Computed values

zirconium tungsten vanadium carbide Zr2WVC4, slab model of the (11-20) surface, about 8 Å thick, with Hf for the outermost Zr by DFT-HSE06 -> theoretical band gap 0.0 eV
ZnIn3AsSe4 [P1, No. 1], neutral Ar interstitial, 36-atom cell, from the pure elements by DFT-HSE06 -> defect formation energy 2.4 eV
Zr4C2TeSe [P-6m2, No. 187], (11-20) facet, 6.9 Å film by MACE-MPA-0 (machine-learned potential) -> surface energy 1.5 J/m2
Sn3Ge8Si [Pmm2, No. 25], In replacing Sn (next to 2 Si and 2 Sn), 1 in 12 by r²SCAN+SOC (remark: doubtful: it includes the strain energy of another functional's geometry) -> substitution energy 0.0 eV
Ru2NiAg [Cmmm], Ir substituting for Ru, 1 in 18 by HISS (remark: doubtful: the cells may differ in a second way, such as a distortion that only some of them made, so their differences needn't come from the stated change) -> density of states within about 0.4 eV of the Fermi level 0.564 states/eV per atom
Ge5Si4C [Cm, No. 8], neutral Si monovacancy (site 3 of 4), 30-atom cell, from the pure elements by DFT-r2SCAN -> defect formation energy 0.9 eV
intermetallic FeIr2Rh [I-4m2, No. 119], (100) facet, 7.5 Å film by optB88-vdW (remark: doubtful: it includes the strain energy of another functional's geometry) -> surface energy 3.0 J/m2
intermetallic RuNi2Pt2Pd [I-4m2, No. 119] by DFT-HSE06 (remark: doubtful) -> energy of formation -0.1 eV/atom
intermetallic Ca6Pt5Au [Immm, No. 71], (001) facet, 7.3 Å film by DFT-HSE06 (remark: doubtful) -> density of states within about 0.2 eV of the Fermi level 0.221 states/eV per atom
Ga8TeSe3S4 [Pm, No. 6], neutral Se monovacancy (site 1 of 3), 32-atom cell, from the pure elements by PET-OMat-S (machine-learned potential) (remark: doubtful: it includes the strain energy of another functional's geometry) -> defect formation energy 2.5 eV
Ta5Pd [P4/mmm], (110) surface, 4.6 Å film by DFT-r2SCAN -> work function 4.6 eV
Au3Mg2Cu2 [I4mm] by DFT-PBEsol -> theoretical band gap 0.0 eV
CdZn2S2Se [P6_3mc, No. 186], (10-10) facet, 3.4 Å film by DFT-HSE06 -> ionization energy 6.3 eV
Ti3PN [Cmcm, No. 63] by DFT-PBEsol (remark: without LO-TO splitting) -> top optical phonon 648 cm-1
intermetallic VMo2 [P2_1/m, No. 11], (001) facet, 14.9 Å film by PET-OMAD-S (machine-learned potential) -> surface energy 3.0 J/m2
HPbOI [C2/m], sheet, 1 layer by r²SCAN+rVV10 -> electron affinity 2.9 eV